crystal, symmetry, functional, result
Sr₃Au₄Sn₂, C2/m, r2SCAN meta-GGA, second-order elastic constant C44 24.8 GPa; second-order elastic constant C55 22.3 GPa; second-order elastic constant C66 25.5 GPa; second-order elastic constant C15 -5.8 GPa; second-order elastic constant C25 -9.0 GPa; second-order elastic constant C35 -9.0 GPa
Mg₂CdOsO₆, R3, r2SCAN meta-GGA, average volume per atom 11 A^3/atom
CuCdCr₄Se₈, F4̄3m, r²SCAN + spin-orbit coupling, magnetization due to electron spin 0.44 T
beta-Cu₂P₂O₇, -, r2SCAN meta-GGA, second-order elastic constant C11 115 GPa; second-order elastic constant C12 43.8 GPa; second-order elastic constant C13 74.9 GPa; second-order elastic constant C22 285 GPa; second-order elastic constant C23 133 GPa; second-order elastic constant C33 223 GPa